Calculated properties

formula, symmetry, experiment, functional, shear modulus [GPa], Young's modulus E [GPa]
Cs6Si43H6, R32, -, r²SCAN, 44, 106
CuGa2AsSe2, I-4m2, -, r²SCAN, 36, 92
monoclinic ordered Ge0.5Si0.5, "P21, #4", -, r²SCAN, 63, 151
Ge7Te8, P-3m1, -, r²SCAN, 13, 33
monoclinic Sr2La2MgO4(O2)2, "C2/c, #15", -, r²SCAN, 54, 140
CsCl-type LiHg, -, -, r²SCAN+rVV10, 21, 53
monoclinic Tb4Ga2O9, "P21/c, #14", -, r²SCAN, 65, 167
monoclinic LiZnAlS3, "Cc, #9", -, r²SCAN, 27, 70
monoclinic CoVO4, "Cc, #9", -, r²SCAN+U, 90, 233
orthorhombic FeNiPtCu, "Pmmm, #47", -, r²SCAN, 84, 221
tetragonal vanadium pentoxide (V2O5), "P4/nmm, #129", -, r²SCAN, 32, 81
orthorhombic InGa10N11, "Imm2, #44", -, r²SCAN, 105, 266
orthorhombic SrTi2O5, "Cmcm, #63", -, r²SCAN, 56, 148
monoclinic Hf4Ta5C6, "Cm, #8", -, r²SCAN, 172, 417
orthorhombic silicon carbide (SiC), "Pmn21, #31", "SiC (hexagonal, P63mc): Young's modulus 400 GPa (single crystal, whisker); SiC (phase not stated): shear modulus 170 GPa (polycrystal, 298 K)", r²SCAN, 188, 440
cubic Zn6Sn5Sb12, "I-43m, #217", -, r²SCAN, 22, 56
Si2TeS, P21, -, r²SCAN+rVV10, 18, 45
cubic NiCuGaAl, "F-43m, #216", -, r²SCAN, 53, 142
tetragonal NaLi3Ag2BiSb, "P-4m2, #115", -, r²SCAN, 22, 57
trigonal CuBe4O4F, "P3m1, #156", -, r²SCAN+U, 109, 276
orthorhombic NbTe3, "Cmcm, #63", -, r²SCAN+rVV10, 26, 65
trigonal CaPb5, "P-3m1, #164", -, r²SCAN, 14, 39
monoclinic LiNi4O5, "C2/m, #12", -, r²SCAN, 97, 250
orthorhombic Fe2Pd, "Immm, #71", -, r²SCAN, 41, 115